First-principles data

- 1L-BiClTe/1L-InSe: r2SCAN+rVV10 adhesion energy 11.5 meV/Å^2, interlayer distance 3.58 angstrom, interface dipole Δ -0.0453 eV
- 1L-ZrSeS/1L-WS2: r2SCAN+rVV10 adhesion energy 15.6 meV/Å^2, interlayer distance 3.36 angstrom, interface dipole Δ 0.0690 eV
- BiITe on GeBi2Te4: r2SCAN+rVV10 adhesion energy 13.0 meV/Å^2, interlayer distance 3.60 angstrom, interface dipole Δ -0.0178 eV
- 1L-WTeS/1L-PdS2: r2SCAN+rVV10 adhesion energy 16.6 meV/Å^2, interlayer distance 3.22 angstrom, interface dipole Δ 0.0499 eV
- 1L-HfSSe/1L-WS2: r2SCAN+rVV10 adhesion energy 15.8 meV/Å^2, interlayer distance 3.43 angstrom, interface dipole Δ 0.0283 eV
- InOBr on SnSe2: r2SCAN+rVV10 adhesion energy 10.3 meV/Å^2, interlayer distance 3.51 angstrom, interface dipole Δ -0.0250 eV
- MoSSe on Mo0.5W0.5S2: r2SCAN+rVV10 adhesion energy 17.8 meV/Å^2, interlayer distance 3.49 angstrom, interface dipole Δ -0.0411 eV
- InOCl on GaS: r2SCAN+rVV10 adhesion energy 10.0 meV/Å^2, interlayer distance 3.34 angstrom, interface dipole Δ -0.0187 eV
- 1L-CdBr2/1L-MoS2: r2SCAN+rVV10 adhesion energy 12.9 meV/Å^2, interlayer distance 3.45 angstrom, interface dipole Δ -0.0672 eV
- HfNCl on MoS2: r2SCAN+rVV10 adhesion energy 15.1 meV/Å^2, interlayer distance 3.38 angstrom, interface dipole Δ -0.0892 eV
- PtSeTe on Mo0.25W0.75Te2: r2SCAN+rVV10 adhesion energy 15.7 meV/Å^2, interlayer distance 3.85 angstrom, interface dipole Δ 0.0856 eV
- 1L-CaI2/1L-SiH: r2SCAN+rVV10 adhesion energy 6.25 meV/Å^2, interlayer distance 2.92 angstrom, interface dipole Δ -0.0266 eV
- 1L-YOBr/1L-MoO3: r2SCAN+rVV10 adhesion energy 7.88 meV/Å^2, interlayer distance 3.05 angstrom, interface dipole Δ 0.0612 eV
- 1L-In2Se3-oct/1L-BiTeCl: r2SCAN+rVV10 adhesion energy 10.2 meV/Å^2, interlayer distance 3.35 angstrom, interface dipole Δ 0.0536 eV
- WSeTe on ZrS2: r2SCAN+rVV10 (remark: unreliable, as it has next to no gap) adhesion energy 16.5 meV/Å^2, interlayer distance 3.56 angstrom, interface dipole Δ -0.601 eV
- 1L-BN/1L-BiTeCl: r2SCAN+rVV10 adhesion energy 11.9 meV/Å^2, interlayer distance 3.34 angstrom, interface dipole Δ -0.0338 eV
- 1L-PtTeS/1L-Mo0.75W0.25Te2: r2SCAN+rVV10 (remark: unreliable, as it has next to no gap) adhesion energy 18.1 meV/Å^2, interlayer distance 3.42 angstrom, interface dipole Δ 0.614 eV
- 1L-HfNBr/1L-MoSe2: r2SCAN+rVV10 adhesion energy 15.3 meV/Å^2, interlayer distance 3.56 angstrom, interface dipole Δ -0.0758 eV
- 1L-WSe2/1L-Mo0.25W0.75S2: r2SCAN+rVV10 adhesion energy 17.7 meV/Å^2, interlayer distance 3.50 angstrom, interface dipole Δ -0.0269 eV
- 1L-WSTe/1L-BiTeBr: r2SCAN+rVV10 (remark: unreliable, as it has next to no gap) adhesion energy 13.8 meV/Å^2, interlayer distance 3.65 angstrom, interface dipole Δ -0.571 eV
- 1L-AlOCl/1L-Mo0.5W0.5S2: r2SCAN+rVV10 adhesion energy 13.4 meV/Å^2, interlayer distance 3.39 angstrom, interface dipole Δ -0.0949 eV
- 1L-PtTe2/1L-MoS2: r2SCAN+rVV10 adhesion energy 16.1 meV/Å^2, interlayer distance 3.55 angstrom, interface dipole Δ -0.0961 eV
- 1L-SnSe2/1L-WSi2N4: r2SCAN+rVV10 (remark: unreliable, as it has next to no gap) adhesion energy 16.0 meV/Å^2, interlayer distance 3.43 angstrom, interface dipole Δ 0.133 eV
- 1L-Mo0.75W0.25S2/1L-In2Se3-tet: r2SCAN+rVV10 adhesion energy 14.7 meV/Å^2, interlayer distance 3.46 angstrom, interface dipole Δ 0.0292 eV
- 1L-GaS/1L-GaTe: r2SCAN+rVV10 adhesion energy 11.9 meV/Å^2, interlayer distance 3.72 angstrom, interface dipole Δ -0.0278 eV
- 1L-PtS2/1L-SnS2: r2SCAN+rVV10 adhesion energy 13.4 meV/Å^2, interlayer distance 3.38 angstrom, interface dipole Δ 0.0569 eV
- 1L-BiOCl/1L-Sb2Te3: r2SCAN+rVV10 adhesion energy 12.3 meV/Å^2, interlayer distance 3.46 angstrom, interface dipole Δ -0.0319 eV
- 1L-MoSeS/1L-HfSeS: r2SCAN+rVV10 adhesion energy 15.4 meV/Å^2, interlayer distance 3.36 angstrom, interface dipole Δ 0.0150 eV
- 1L-WS2/1L-Mo0.5W0.5S2: r2SCAN+rVV10 adhesion energy 17.9 meV/Å^2, interlayer distance 3.40 angstrom, interface dipole Δ -0.0217 eV
- 1L-SnO/1L-HfS2: r2SCAN+rVV10 adhesion energy 11.9 meV/Å^2, interlayer distance 3.69 angstrom, interface dipole Δ -0.175 eV
- 1L-ZrS3/1L-WSeS: r2SCAN+rVV10 adhesion energy 17.5 meV/Å^2, interlayer distance 3.34 angstrom, interface dipole Δ 0.0154 eV
- 1L-ZrSe2/1L-PtSTe: r2SCAN+rVV10 (remark: unreliable, as it has next to no gap) adhesion energy 15.0 meV/Å^2, interlayer distance 3.60 angstrom, interface dipole Δ 0.276 eV